Computed values

We ran r2SCAN+rVV10 on Na3Mn2UTe6 (space group C2/m) and found that its magnetic moment at the Mn site is 4.44 μ_B and its magnetic moment at the U site is 1.92 μ_B. When Rb3Ce2PuS6 (space group C2/m) is calculated with r2SCAN+rVV10, the magnetic moment at the Ce site is 1.00 μ_B and the magnetic moment at the Pu site is 4.74 μ_B. When Ba4AuZn (space group P4/mmm) is calculated with r2SCAN+rVV10, the magnetic moment at the Au site is 0.04 μ_B and the magnetic moment at the Zn site is 0.06 μ_B. When Fr5PuO6 (space group C2/m) is calculated with r2SCAN+rVV10, the magnetic moment at the Pu site is 1.20 μ_B. When Na4ThNp3S8 (space group R-3m) is calculated with r²SCAN, the magnetic moment at the Th site is 0.14 μ_B and the magnetic moment at the Np site is 3.73 μ_B. When Y2FeRuSi2 (space group P-4m2) is calculated with r²SCAN, the magnetic moment at the Y site is 0.06 μ_B. When CoNi2 (space group P-3m1) is calculated with r²SCAN, the magnetic moment at the Co site is 1.99 μ_B and the magnetic moment at the Ni site is 0.78 μ_B. We ran r²SCAN on Ba8AgZn2 (space group C2/m) and found that its magnetic moment at the Zn site is 0.05 μ_B. When Rb3Np2ZrSe6 (space group C2/m) is calculated with r2SCAN+rVV10, the magnetic moment at the Np site is 3.76 μ_B and the magnetic moment at the Zr site is 0.47 μ_B. We ran r²SCAN on YCo9Si2 (space group I4_1/amd) and found that its magnetic moment at the Y site is -0.20 μ_B and its magnetic moment at the Si site is -0.08 μ_B. When Tl2InNpI6 (space group R3) is calculated with r2SCAN+rVV10, the magnetic moment at the Np site is 3.85 μ_B. When TiW5Cr6 (space group Immm) is calculated with r²SCAN, the magnetic moment at the Ti site is -0.22 μ_B. We ran r2SCAN+rVV10 on Cs2NpO2Cl4 (space group C2/m) and found that its magnetic moment at the Np site is 0.82 μ_B and its magnetic moment at the O site is -0.04 μ_B. We ran r²SCAN on Eu6NbO12 (space group R-3) and found that its magnetic moment at the Eu site is 5.89 μ_B. When Cs5Np2F12 (space group P-1) is calculated with r2SCAN+U, the magnetic moment at the Np site is 3.04 μ_B. We ran r²SCAN on TlPbCu2F8 (space group I-4) and found that its magnetic moment at the Tl site is -0.05 μ_B. When Ba3Au4Sn2 (space group C2/m) is calculated with r²SCAN, the magnetic moment at the Sn site is 0.04 μ_B. When Na2Cr2SbS6 (space group C2/m) is calculated with r²SCAN, the magnetic moment at the Cr site is 2.68 μ_B and the magnetic moment at the Sb site is -0.09 μ_B. When V2MoRh (space group P4/mmm) is calculated with r²SCAN, the magnetic moment at the V site is 0.55 μ_B, the magnetic moment at the Mo site is -0.33 μ_B and the magnetic moment at the Rh site is 0.21 μ_B. We ran r²SCAN on Fe2Co (space group P-3m1) and found that its magnetic moment at the Co site is 2.04 μ_B. We ran r2SCAN+U on Cu2MgMn3O8 (space group P4_332) and found that its magnetic moment at the Cu site is -0.15 μ_B and its magnetic moment at the Mn site is 2.79 μ_B. We ran r²SCAN on Ta2Co3Ga (space group P6_3/mmc) and found that its magnetic moment at the Ta site is 0.34 μ_B, its magnetic moment at the Co site is 1.87 μ_B and its magnetic moment at the Ga site is -0.03 μ_B. When CuFe5(PO4)6 (space group R3) is calculated with r2SCAN+U, the magnetic moment at the Cu site is -1.05 μ_B. When TiVF6 (space group R-3) is calculated with r2SCAN+U, the magnetic moment at the Ti site is 0.21 μ_B and the magnetic moment at the V site is 2.11 μ_B.